Ti(N(CH3)2)3Cp adsorbed on Si/Ti-terminated C54-TiSi2(131) (axes a < b < c)
functional: rev-vdW-DF2
remark: some starts fell apart, so it may be short-lived
longest Ti-C bond length within the adsorbate: 2.67 Å
longest C-C bond length within the adsorbate: 1.44 Å
Ti-H bond length within the adsorbate: 2.05 Å